Computed values

HISS predicts that Al4S4TeSe (Cm) (remark: doubtful: it includes the strain energy of another functional's geometry) has an enthalpy of mixing ΔH_mix from the C2/m end members Al2S2Se and Al2S2Te of 4.262 meV per atom.